{"compound": "MgMnSnS4", "space_group": "Imma", "method": "r2SCAN meta-GGA", "electrons per atom (filled shells, Mn 3d)": 5.3, "band centre from the Fermi level (filled shells, Mn 3d) [eV]": -2.95, "electrons per atom (filled shells, Sn 5s)": 1.2, "band centre from the Fermi level (filled shells, Sn 5s) [eV]": -9.02, "electrons per atom (filled shells, Sn 5p)": 2.0, "electrons per atom (filled shells, S 3p)": 5.0}
{"compound": "CePaO4", "space_group": "I41/amd", "method": "r2SCAN meta-GGA", "electrons per atom (filled shells, Pa 5f)": 1.5, "band centre from the Fermi level (filled shells, Pa 5f) [eV]": -4.68, "electrons per atom (filled shells, O 2p)": 4.6, "band centre from the Fermi level (filled shells, O 2p) [eV]": -5.14}
{"compound": "CdAs2", "space_group": "Pna21", "method": "r2SCAN+rVV10", "electrons per atom (filled shells, Cd 4d)": 10, "band centre from the valence band top (filled shells, Cd 4d) [eV]": -8.33, "electrons per atom (filled shells, As 4s)": 1.7, "band centre from the valence band top (filled shells, As 4s) [eV]": -10.65, "electrons per atom (filled shells, As 4p)": 3.7, "band centre from the valence band top (filled shells, As 4p) [eV]": -2.72}
{"compound": "Ce2ZrS5", "space_group": "Pnma", "method": "r2SCAN meta-GGA", "electrons per atom (filled shells, Ce 5d)": 1.8, "electrons per atom (filled shells, Ce 4f)": 1.2, "band centre from the valence band top (filled shells, Ce 4f) [eV]": -0.41, "electrons per atom (filled shells, Zr 4d)": 2.5, "electrons per atom (filled shells, S 3p)": 4.6, "band centre from the valence band top (filled shells, S 3p) [eV]": -3.38}
{"compound": "Sb2TeSe2", "space_group": "R3m", "method": "r2SCAN+rVV10", "electrons per atom (filled shells, Sb 5s)": 1.9, "band centre from the valence band top (filled shells, Sb 5s) [eV]": -8.71, "electrons per atom (filled shells, Sb 5p)": 2.6, "electrons per atom (filled shells, Te 5s)": 1.9, "band centre from the valence band top (filled shells, Te 5s) [eV]": -11.19, "electrons per atom (filled shells, Te 5p)": 4.2}
{"compound": "HfRh", "space_group": "Pm-3m", "method": "r2SCAN meta-GGA", "electrons per atom (filled shells, Hf 5d)": 2.9, "band centre from the Fermi level (filled shells, Hf 5d) [eV]": -3.32, "electrons per atom (filled shells, Rh 4d)": 8.3, "band centre from the Fermi level (filled shells, Rh 4d) [eV]": -3.44}
{"compound": "Mg2Cr3O8", "space_group": "P-1", "method": "r2SCAN+U", "electrons per atom (filled shells, Cr 3d)": 3.9, "band centre from the valence band top (filled shells, Cr 3d) [eV]": -3.38, "electrons per atom (filled shells, O 2p)": 5.0, "band centre from the valence band top (filled shells, O 2p) [eV]": -3.54}
{"compound": "Lu2Ir2O7 pyrochlore", "method": "r2SCAN meta-GGA", "electrons per atom (filled shells, O 2p)": 4.9, "band centre from the Fermi level (filled shells, O 2p) [eV]": -4.55}
{"compound": "RbFe(SeO3)(SeO4)", "space_group": "R-3m", "method": "r2SCAN+U", "electrons per atom (filled shells, Rb 4p)": 6.0, "band centre from the valence band top (filled shells, Rb 4p) [eV]": -7.95, "electrons per atom (filled shells, Fe 3d)": 5.6, "band centre from the valence band top (filled shells, Fe 3d) [eV]": -5.60, "electrons per atom (filled shells, Se 4p)": 1.7, "band centre from the valence band top (filled shells, Se 4p) [eV]": -4.85}
{"compound": "CaPt2Al9", "space_group": "I41/amd", "method": "r2SCAN meta-GGA", "electrons per atom (filled shells, Pt 5d)": 9.0, "band centre from the Fermi level (filled shells, Pt 5d) [eV]": -4.95, "electrons per atom (filled shells, Al 3p)": 2.3, "band centre from the Fermi level (filled shells, Al 3p) [eV]": -4.41}
{"compound": "ordered AgGa2.5Al2.5", "space_group": "C2/m", "method": "r2SCAN meta-GGA", "electrons per atom (filled shells, Ag 4d)": 9.7, "band centre from the Fermi level (filled shells, Ag 4d) [eV]": -5.91, "electrons per atom (filled shells, Ga 4s)": 1.2, "band centre from the Fermi level (filled shells, Ga 4s) [eV]": -5.72, "electrons per atom (filled shells, Ga 4p)": 2.0, "band centre from the Fermi level (filled shells, Ga 4p) [eV]": -4.10}
{"compound": "Sc2Zn3Sn", "space_group": "Fmmm", "method": "r2SCAN meta-GGA", "electrons per atom (filled shells, Sn 5p)": 3.7, "band centre from the Fermi level (filled shells, Sn 5p) [eV]": -3.08}
{"compound": "Zr3P", "space_group": "P42/n", "method": "r2SCAN meta-GGA", "electrons per atom (filled shells, Zr 4d)": 3.1, "band centre from the Fermi level (filled shells, Zr 4d) [eV]": -1.66, "electrons per atom (filled shells, P 3p)": 3.7, "band centre from the Fermi level (filled shells, P 3p) [eV]": -4.14}
{"compound": "Y2Cu6Al", "space_group": "P-3m1", "method": "r2SCAN meta-GGA", "electrons per atom (filled shells, Y 4d)": 2.3, "band centre from the Fermi level (filled shells, Y 4d) [eV]": -2.46, "electrons per atom (filled shells, Cu 3d)": 9.7, "band centre from the Fermi level (filled shells, Cu 3d) [eV]": -3.17, "electrons per atom (filled shells, Al 3p)": 2.8, "band centre from the Fermi level (filled shells, Al 3p) [eV]": -2.69}
{"compound": "Tl3Ce3HfS8", "space_group": "R-3m", "method": "r2SCAN+rVV10", "electrons per atom (filled shells, Hf 5d)": 2.5, "electrons per atom (filled shells, S 3p)": 4.6, "band centre from the valence band top (filled shells, S 3p) [eV]": -3.31}
{"compound": "LaPtSi", "space_group": "I41md", "method": "r2SCAN meta-GGA", "electrons per atom (filled shells, La 5d)": 2.0, "band centre from the Fermi level (filled shells, La 5d) [eV]": -2.72, "electrons per atom (filled shells, La 4f)": 0.2, "band centre from the Fermi level (filled shells, La 4f) [eV]": -1.99, "electrons per atom (filled shells, Pt 5d)": 8.9, "band centre from the Fermi level (filled shells, Pt 5d) [eV]": -3.77}
{"compound": "Bi2V3(PO4)6", "space_group": "P1", "method": "r2SCAN+U", "electrons per atom (filled shells, P 3p)": 1.0, "band centre from the valence band top (filled shells, P 3p) [eV]": -6.19, "electrons per atom (filled shells, O 2p)": 5.0, "band centre from the valence band top (filled shells, O 2p) [eV]": -4.03}
{"compound": "perovskite CsCdF3", "method": "r2SCAN meta-GGA", "electrons per atom (filled shells, Cs 5p)": 6.0, "band centre from the valence band top (filled shells, Cs 5p) [eV]": -5.12, "electrons per atom (filled shells, Cd 4d)": 9.9, "band centre from the valence band top (filled shells, Cd 4d) [eV]": -5.23, "electrons per atom (filled shells, F 2p)": 5.8, "band centre from the valence band top (filled shells, F 2p) [eV]": -1.73}
{"compound": "K3Os2P3", "space_group": "P21/m", "method": "r2SCAN meta-GGA", "electrons per atom (filled shells, K 3p)": 6.0, "band centre from the Fermi level (filled shells, K 3p) [eV]": -15.54, "electrons per atom (filled shells, Os 5d)": 7.2, "band centre from the Fermi level (filled shells, Os 5d) [eV]": -3.29, "electrons per atom (filled shells, P 3p)": 3.9, "band centre from the Fermi level (filled shells, P 3p) [eV]": -3.81}
{"compound": "LaAg3P2S8", "space_group": "C2/c", "method": "r2SCAN meta-GGA", "electrons per atom (filled shells, Ag 4d)": 9.9, "band centre from the valence band top (filled shells, Ag 4d) [eV]": -3.04, "electrons per atom (filled shells, La 5d)": 1.7, "electrons per atom (filled shells, La 4f)": 0.2, "band centre from the valence band top (filled shells, La 4f) [eV]": -1.73, "electrons per atom (filled shells, P 3p)": 2.8}
{"compound": "HfFe4B4", "space_group": "P42/nmc", "method": "r2SCAN meta-GGA", "electrons per atom (filled shells, Hf 5d)": 2.8, "band centre from the Fermi level (filled shells, Hf 5d) [eV]": -3.23, "electrons per atom (filled shells, Fe 3d)": 6.9, "band centre from the Fermi level (filled shells, Fe 3d) [eV]": -2.16, "electrons per atom (filled shells, B 2p)": 2.6, "band centre from the Fermi level (filled shells, B 2p) [eV]": -4.54}
{"compound": "Y2Ni4Ga3Si", "space_group": "P-4m2", "method": "r2SCAN meta-GGA", "electrons per atom (filled shells, Y 4d)": 2.1, "band centre from the Fermi level (filled shells, Y 4d) [eV]": -2.64, "electrons per atom (filled shells, Ni 3d)": 8.9, "band centre from the Fermi level (filled shells, Ni 3d) [eV]": -2.06, "electrons per atom (filled shells, Ga 4s)": 1.2, "band centre from the Fermi level (filled shells, Ga 4s) [eV]": -6.89}
{"compound": "Ca5Ga2Ge5", "space_group": "C2/m", "method": "r2SCAN meta-GGA", "electrons per atom (filled shells, Ga 4s)": 1.2, "band centre from the Fermi level (filled shells, Ga 4s) [eV]": -7.19, "electrons per atom (filled shells, Ga 4p)": 2.5, "band centre from the Fermi level (filled shells, Ga 4p) [eV]": -3.42, "electrons per atom (filled shells, Ge 4s)": 1.6, "band centre from the Fermi level (filled shells, Ge 4s) [eV]": -8.12}
{"compound": "BaCaGe3", "space_group": "Cmcm", "method": "r2SCAN meta-GGA", "electrons per atom (filled shells, Ba 5p)": 6.0, "band centre from the Fermi level (filled shells, Ba 5p) [eV]": -13.69, "electrons per atom (filled shells, Ge 4s)": 1.6, "band centre from the Fermi level (filled shells, Ge 4s) [eV]": -8.21, "electrons per atom (filled shells, Ge 4p)": 3.3, "band centre from the Fermi level (filled shells, Ge 4p) [eV]": -2.39}
{"compound": "CaCuAu3", "space_group": "I4mm", "method": "r2SCAN meta-GGA", "electrons per atom (filled shells, Cu 3d)": 9.8, "band centre from the Fermi level (filled shells, Cu 3d) [eV]": -2.83, "electrons per atom (filled shells, Au 5d)": 9.8, "band centre from the Fermi level (filled shells, Au 5d) [eV]": -4.73}
{"compound": "C12H12NaO12Y", "space_group": "C2221", "method": "r2SCAN+rVV10", "electrons per atom (filled shells, Y 4d)": 1.2, "band centre from the valence band top (filled shells, Y 4d) [eV]": -4.09, "electrons per atom (filled shells, H 1s)": 0.5, "band centre from the valence band top (filled shells, H 1s) [eV]": -5.89, "electrons per atom (filled shells, C 2p)": 2.4, "band centre from the valence band top (filled shells, C 2p) [eV]": -4.95}
{"compound": "YRuPtGe2", "space_group": "I-4m2", "method": "r2SCAN meta-GGA", "electrons per atom (filled shells, Y 4d)": 2.0, "band centre from the Fermi level (filled shells, Y 4d) [eV]": -2.93, "electrons per atom (filled shells, Ru 4d)": 7.5, "band centre from the Fermi level (filled shells, Ru 4d) [eV]": -2.56, "electrons per atom (filled shells, Pt 5d)": 8.9, "band centre from the Fermi level (filled shells, Pt 5d) [eV]": -4.49}
{"compound": "Ba2NiPuO6", "space_group": "Fm-3m", "method": "r2SCAN+U", "electrons per atom (filled shells, Pu 5f)": 4.8, "band centre from the valence band top (filled shells, Pu 5f) [eV]": -2.27, "electrons per atom (filled shells, O 2p)": 4.9, "band centre from the valence band top (filled shells, O 2p) [eV]": -2.71}
{"compound": "KCd4Sb3", "space_group": "R-3m", "method": "r2SCAN+rVV10", "electrons per atom (filled shells, Sb 5p)": 4.6, "band centre from the Fermi level (filled shells, Sb 5p) [eV]": -2.43}
{"compound": "Fe6GaGe", "space_group": "P4/mmm", "method": "r2SCAN meta-GGA", "electrons per atom (filled shells, Ge 4s)": 1.5, "band centre from the Fermi level (filled shells, Ge 4s) [eV]": -9.97, "electrons per atom (filled shells, Ge 4p)": 3.3, "band centre from the Fermi level (filled shells, Ge 4p) [eV]": -4.67}
{"compound": "U3Pt3Sb4", "space_group": "I-43d", "method": "r2SCAN meta-GGA", "electrons per atom (filled shells, U 6d)": 2.8, "band centre from the valence band top (filled shells, U 6d) [eV]": -2.99, "electrons per atom (filled shells, U 5f)": 2.9, "band centre from the valence band top (filled shells, U 5f) [eV]": -0.73, "electrons per atom (filled shells, Pt 5d)": 8.9, "band centre from the valence band top (filled shells, Pt 5d) [eV]": -3.83}
{"compound": "La3Ag2Zn2Si4", "space_group": "Immm", "method": "r2SCAN meta-GGA", "electrons per atom (filled shells, La 5d)": 2.4, "band centre from the Fermi level (filled shells, La 5d) [eV]": -2.20, "electrons per atom (filled shells, La 4f)": 0.1, "band centre from the Fermi level (filled shells, La 4f) [eV]": -1.84, "electrons per atom (filled shells, Ag 4d)": 9.7, "band centre from the Fermi level (filled shells, Ag 4d) [eV]": -5.28}